zinc tin selenide Zn2SnSe4 (I-4, #82) by DFT (r2SCAN) (remark: doubtful) -> static dielectric constant 10.4
lithium thallium gallium sulfide Li2TlGaS4 (I-4, #82), on the lattice of Li2TlGaSe4 by DFT-PBEsol -> static dielectric constant 11.1
lead cadmium selenide PbCd5Se6 (R3, #146) by DFT-PBEsol (remark: doubtful) -> static dielectric constant 11.6
ZnGeO3 (zinc metagermanate) (P-1, #2), on the lattice of ZnTiO3 by DFT-PBEsol -> static dielectric constant 12.2
magnesium lithium indium sulfide Mg2LiInS4 (I-42m, #121) by r2SCAN+D4 -> static dielectric constant 6.8
LaLuO3 (Pnma), +1% uniaxial strain along [100] by DFT-PBEsol -> static dielectric constant 35.1; vs experiment: unstrained LaLuO3 (perovskite, Pnma): static permittivity 22 (single crystal)
CuBS2 (I-42d, #122), -0.5% uniaxial strain along [110] by DFT-PBEsol -> static dielectric constant 9.7
TiGeO4 (I-4m2), -3.6% biaxial strain in the (110) plane, other dimensions held by SG4 -> static dielectric constant 15.5
NaLiRaSnSe4 (I-4, #82), +1.2% uniaxial strain along [001] by DFT (r2SCAN) -> static dielectric constant 9.6
Y2Ag2SeS3 (Cm, #8) by DFT-PBEsol -> static dielectric constant 14.0
GaAl2BP4 (R3m, #160), -2.4% biaxial strain in the (0001) plane by DFT (r2SCAN) -> static dielectric constant 10.1
Sr2AuO2Br (R-3m, #166) by DFT-PBEsol -> static dielectric constant 8.4
Zn3TeS2 (I212121, #24), +2% biaxial strain in the (001) plane by DFT-PBEsol (remark: doubtful) -> static dielectric constant 18.5
strontium zinc phosphide SrZn2P2 (I4/mmm, #139) by SOGGA11 (remark: doubtful) -> static dielectric constant 29.2
TiSi3C4 (Pmm2, #25) by r2SCAN+D3(BJ)-ATM -> static dielectric constant 13.7
α-PbO2-type titanium dioxide, +3.6% shear strain between [001] and [100] by DFT (r2SCAN) -> static dielectric constant 67.9; vs experiment: unstrained TiO2 (phase not stated): static permittivity 90 (ceramic, 293 K)
Rb2PbCd2Se4 (C2/m), +3% uniaxial strain along [010], other dimensions held by DFT-PBEsol -> static dielectric constant 24.6
CaMg2P2O8 (P-3, #147) by DFT (r2SCAN) -> static dielectric constant 6.8
Ag2ZnSnS4 (silver zinc tin sulfide) (I-4, #82) by r2SCAN+D3(BJ)-ATM (remark: doubtful) -> static dielectric constant 9.5
potassium sodium niobium oxide K2NaNbO4 (I-4, #82) by DFT-PBEsol -> static dielectric constant 6.4
Rb2LiZrOF5 (I4mm, #107) by DFT (r2SCAN) -> static dielectric constant 8.4
calcium tin selenide CaSnSe2 (R-3m, #166) by DFT-PBEsol (remark: doubtful) -> static dielectric constant 34.2
Ra2AsI (R-3m, #166), -3% uniaxial strain along [11-20] by DFT-PBEsol (remark: doubtful) -> static dielectric constant 13.7
KNaLiAsS4 (I-4, #82) by DFT-PBEsol -> static dielectric constant 8.4